Formula & Space group & Case & Functional & Remark & Result \\
\hline
clean GaAs(111)A-2×2 & - & reaction SiH4(g) → SiH3* + H* (dissociative adsorption; SiH3 goes to the As atom and H to the Ga atom) at two bonded surface atoms (bare Ga and bare As), 1.66 nm² cell & transition-state theory on HSE06-D3(BJ)//r2SCAN+rVV10 & r2SCAN+rVV10 missed its lab check on barriers; a higher saddle may lie on the way & base-10 logarithm of the per-site rate (s⁻¹, per free site) of barrier crossing from the gas at 1 Torr and 400 °C -2.7; base-10 logarithm of the per-site rate (s⁻¹, per free site) of barrier crossing from the gas at 1 Torr and 550 °C -1.8; base-10 logarithm of the per-site rate (s⁻¹, per free site) of barrier crossing from the gas at 1 Torr and 700 °C -1.2; log10 of the surface reaction rate constant in s⁻¹, starting from the adsorbed state, at 400 °C 3.9; log10 of the surface reaction rate constant in s⁻¹, starting from the adsorbed state, at 550 °C 5.1; log10 of the surface reaction rate constant in s⁻¹, starting from the adsorbed state, at 700 °C 5.9 \\
CH$_{3}$CHC(O)CCHCHC on Ir(111) & - & - & optB88-vdW//rev-vdW-DF2 & the same calculation in rev-vdW-DF2 missed its lab check & formation energy E$_{f}$ with respect to gaseous CH$_{4}$, H$_{2}$O and H$_{2}$ 6.71 eV \\
gaseous Zn(iBu) & - & name: isobutylzinc & ωB97M-V//ωB97X-D3(BJ) & - & proportion of Zn 4s character in the vertically ionised molecular orbital 47 %; proportion of C 2p character in the vertically ionised molecular orbital 30 %; proportion of C 2s character in the vertically ionised molecular orbital 5 %; contribution from outside the free atoms' occupied shells to the orbital emptied by vertical ionisation 13 %; √⟨r²⟩ of the orbital emptied upon vertical ionization 2.0 Å \\
amorphous mixed oxide of indium, gallium and zinc in the atomic proportions 4:2:3 & - & O atom (neighbours Zn at 1.98 Å (which has 4 O), In at 2.06 Å (4 O), In at 2.18 Å (6 O), In at 2.20 Å (6 O); 3.22 Å from the defect) at an O vacancy (charge +1; the missing O was bonded to 3 In and 1 Zn; nearest metals Zn at 2.0 Å, In at 2.1 Å, In at 2.5 Å, In at 3.0 Å and Zn at 3.6 Å) & DFT (r2SCAN) & not checked against measurements; a learned potential made the glass; it may ionize in a larger cell; this form is never the stable one in HSE06 & Fermi contact coupling A$_{iso}$ of ¹⁷O -34.3 MHz; ¹⁷O hyperfine principal value (smallest in magnitude) -27.6 MHz; ¹⁷O hyperfine coupling A$_{yy}$ (intermediate-magnitude principal value) -27.9 MHz; ¹⁷O HFC tensor principal value of greatest magnitude -47.3 MHz \\
TiSi2 & Fddd & (111) surface, outer planes as cut: Si/Si/Si/Ti at depths of 0.0/0.3/1.2/1.5 Å, axes: 4.8 × 8.3 × 8.5 Å & optB88-vdW//rev-vdW-DF2 & not checked against measurements; in this method the crystal is unstable against its neighbouring phases & surface energy σ (at mid-range chemical potentials) 1.88 J/m^2 \\
gas-phase ion-pair formation e⁻ + Ga(NEt2) → Ga⁻ + NEt2⁺ (rearranged) + e⁻ & - & - & B2GP-PLYP-D3(BJ)//ωB97X-D3(BJ) & not checked against measurements; an atom's spin-orbit lowering may be too small & thermochemical reaction threshold ΔE(0 K) 8.08 eV \\
α-MoO$_{3}$ (010), clean surface & - & ligand transfer O* + TiF4 → O-TiF3* + F*, which hands F to a top Mo atom (originally bonded to 6 O), 1.29 nm² surface cell & transition-state theory on RPBE//r2SCAN+rVV10 & not checked against measurements; a lower path may exist; the slab may be too thin & log10 of the rate per empty site in s⁻¹ for gas-phase reactant at 1 Torr crossing the barrier at 150 °C -17.6; log10 of the rate per empty site in s⁻¹ for gas-phase reactant at 1 Torr crossing the barrier at 250 °C -14.0; log10 of the rate per empty site in s⁻¹ for gas-phase reactant at 1 Torr crossing the barrier at 350 °C -11.6 \\
N$_{2}$H$_{4}$ adsorbed at the a-Si$_{3}$N$_{4}$ surface with 4.3 nm⁻² NH$_{2}$ and 4.3 nm⁻² NH & - & coverage 0.86 × 10¹⁴ cm⁻², molecular state & r2SCAN+rVV10 & one small patch, and a learned potential made the glass; the surface is metastable, as it has a lower form & shortest bond from adsorbate N to surface Si 2.05 Å; shortest H-bond donated by the adsorbate (N–H···N, H···acceptor distance) 1.99 Å; largest change in nitrogen-hydrogen bond length on adsorption 0.018 Å; largest Δr(N–N) upon adsorption 0.004 Å \\
amorphous SiO$_{2}$ (low density) & - & one N2 molecule, transition state with closest guest–host pair N···O at 2.94 Å, in one cell's bottleneck centred 2.89 Å from the nearest atom of the glass without the guest & r2SCAN+rVV10 & the glass is a bond-switching model; the top is approximate, as no saddle converged & total Bader charge of the molecule 0.00 e; bond distance within the molecule 1.112 Å; max. glass-atom displacement 0.08 Å; glass strain energy 0.01 eV \\
gaseous SbHF2⁺ & - & doublet, rearranged, cation of: difluorohydridoantimony & ωB97X-D3(BJ) & - & lowest Hirshfeld spin population on a single F atom 0.02; maximum Hirshfeld spin population on a single F atom 0.06 \\
Si & - & substitutional niobium atom, 1×10²⁰ cm⁻³ defects in the +1 charge state, Nb displaced from the lattice site on relaxation, without phonon–carrier scattering & r2SCAN + T-matrix and Boltzmann transport & this method missed its lab check on dopants that give free carriers & mean phonon scattering rate at 1 THz due solely to defect-induced IFC changes 0.18 ns⁻¹; mean phonon scattering rate at 1.5 THz due solely to defect-induced IFC changes 1.0 ns⁻¹; mean phonon scattering rate at 2 THz due solely to defect-induced IFC changes 3.8 ns⁻¹; mean phonon scattering rate at 3 THz due solely to defect-induced IFC changes 43 ns⁻¹; mean phonon scattering rate at 4 THz due solely to defect-induced IFC changes 120 ns⁻¹; mean phonon scattering rate at 6 THz due solely to defect-induced IFC changes 110 ns⁻¹ \\
wurtzite Al0.75Sc0.25N with Y on 16.7% of the cation sites & - & (0001) film at +1% biaxial strain, one quasi-random Al28Sc12Y8N48 cell, uniform polarization reversal through the layered hexagonal structure & r2SCAN+rVV10 & this method missed its lab check; real films switch at far lower fields & intrinsic E$_{c}$ from the steepest slope of the path (forward) 18.7 MV/cm; intrinsic coercive field from max. dE/dP along the path, backward switching 19.4 MV/cm \\